* indium monoiodide (Cmcm): DFT-PBEsol (remark: without LO-TO splitting) top zone-centre optical mode 88 cm-1